[GGA-PBE] NaCl-type calcium selenide(1 1 0) surface, 8.4 Å film: γ_surf = 0.8 J/m2
[GGA-PBEsol] argutite (germanium dioxide), (1 1 0)-oriented surface, 6.3 Å film: γ_surf = 0.8 J/m2
[PET-MAD-S 1.6 (machine-learned potential)] bismuth antimonide(11-20) surface in R3m, 11.2 Å film: γ_surf = 0.6 J/m2
[GGA-PBEsol] InGa2AsSb2(11-20) surface in P3m1, 8.6 Å film: γ_surf = 0.5 J/m2
[DFT-LDA] ferroelectric lithium niobate(11-20) surface in R3c, 10.3 Å film (remark: doubtful: it includes the strain energy of another functional's geometry): γ_surf = 1.5 J/m2
[PET-OMat-S (machine-learned potential)] KFe2As2(1 0 1) surface in I4/mmm, 7.2 Å film: γ_surf = 0.8 J/m2
[rev-vdW-DF2] MgGeP2 in I-42d, (110) surface, 6.1 Å film (remark: doubtful: it includes the strain energy of another functional's geometry): γ_surf = 0.9 J/m2
[vdW-DF-cx] TaNbCTe(1 0 0) surface in Imm2, 8.0 Å film (remark: doubtful: it includes the strain energy of another functional's geometry): γ_surf = 1.4 J/m2
[GGA-PBE] LiAg2 in P-3m1, (0001) surface, 6.9 Å film: γ_surf = 0.6 J/m2
[GGA-PBE] WCrSi4(0 1 0) surface in C2/m, 9.4 Å film (remark: doubtful: it includes the strain energy of another functional's geometry): γ_surf = 2.7 J/m2
[revPBE+D3(BJ)] indium(10-10) surface in P6_3/mmc, 11.6 Å film: γ_surf = 0.6 J/m2; vs lab value: In (I4/mmm): mean surface energy 0.674 J/m² (high temperature, near melting point)
[MEAM (force field)] CuAu-type PtNi(1 1 0) surface, 5.7 Å film: γ_surf = 2.2 J/m2
[GGA-PBEsol] rock-salt titanium carbide(0 0 1) surface in Fm-3m, 8.6 Å film: γ_surf = 1.9 J/m2; vs lab value: TiC (Fm-3m): mean surface energy 1.19 J/m² (face)
[RPBE] w-boron nitride(10-10) surface in P6_3mc, 8.8 Å film (remark: doubtful: it includes the strain energy of another functional's geometry): γ_surf = 2.0 J/m2
[GGA-PBE] TaSi2C2Sn(11-20) surface in P3m1, 6.2 Å film: γ_surf = 1.4 J/m2
[GGA-PBEsol] HfRe2(10-10) surface in P6_3/mmc, 4.5 Å film: γ_surf = 3.3 J/m2
[PET-OMAD-S (machine-learned potential)] Cs2GeCS in P-6m2, (11-20) surface, 7.1 Å film: γ_surf = -0.3 J/m2
[r²SCAN] ordered PtCd0.5Zn0.5(1 1 0) surface in P4/mmm, 4.1 Å film: γ_surf = 1.5 J/m2
[PET-OMAD-S (machine-learned potential)] L12 Au3Ni(1 1 1) surface, 11.5 Å film: γ_surf = 1.2 J/m2
[PET-OMAD-S (machine-learned potential)] alpha-zirconium(11-20) surface in P6_3/mmc, 9.7 Å film: γ_surf = 1.8 J/m2; vs lab value: Zr (α (hcp), P63/mmc): mean surface energy 1.9 J/m²
[PET-OMat-S (machine-learned potential)] ordered Ta0.5Nb0.5P(0 1 0) surface in Pc, 14.1 Å film: γ_surf = 2.2 J/m2
[PET-MAD-S 1.6 (machine-learned potential)] yttrium nickel borocarbide(1 0 0) surface in I4/mmm, 5.3 Å film: γ_surf = 2.3 J/m2
[GGA-PBEsol] hexagonal Ni3Sn(0001) surface, 6.3 Å film: γ_surf = 1.7 J/m2
[PET-OMat-S (machine-learned potential)] MgGeN2 in P3m1, (11-20) surface, 4.8 Å film: γ_surf = 1.2 J/m2
[GGA-PBE] wurtzite indium antimonide(10-10) surface, 12.1 Å film: γ_surf = 0.3 J/m2
[MACE-MPA-0 (machine-learned potential)] ordered Cd0.5Zn0.5Se(11-20) surface in P3m1, 4.1 Å film: γ_surf = 0.2 J/m2
[AM05] Fe3Ni2 in C2/m, (100) surface, 5.7 Å film (remark: doubtful: it includes the strain energy of another functional's geometry): γ_surf = 2.9 J/m2
[PET-MAD-S 1.6 (machine-learned potential)] Si3CGe2(1 0 0) surface in Imm2, 9.0 Å film: γ_surf = 1.1 J/m2
[GGA-PBE] CaMg2Bi2(11-20) surface in P-3m1, 4.7 Å film: γ_surf = 0.5 J/m2
[MACE-MPA-0 (machine-learned potential)] ordered W0.5Mo0.5(0 1 0) surface in Cmmm, 6.7 Å film: γ_surf = 3.0 J/m2
[WC] B2 NiAl in Pm-3m, (110) surface, 12.3 Å film (remark: doubtful: it includes the strain energy of another functional's geometry): γ_surf = 1.8 J/m2
[r²SCAN] delafossite CuGaO2 in R-3m, (11-20) surface, 4.5 Å film: γ_surf = 1.3 J/m2